hydroxylated monoclinic ZrO<sub>2</sub>(-111) with 2.3 terminal OH, 2.3 bridging OH and 2.3 H<sub>2</sub>O per nm², reaction O-H* + AlMe2(OiPr) → O-AlMe(OiPr)* + CH4 (first ligand exchange), 1.33 nm² cell; transition-state theory on r²SCAN+rVV10 (remark: this method missed its lab check on barriers; other bonds change too); base-10 logarithm of the rate constant (s⁻¹) at 100 °C, with the adsorbed state as the initial state 6.0; base-10 logarithm of the rate constant (s⁻¹) at 200 °C, with the adsorbed state as the initial state 7.4; base-10 logarithm of the rate constant (s⁻¹) at 300 °C, with the adsorbed state as the initial state 8.4; base-10 logarithm of the rate constant (s⁻¹) at 400 °C, with the adsorbed state as the initial state 9.1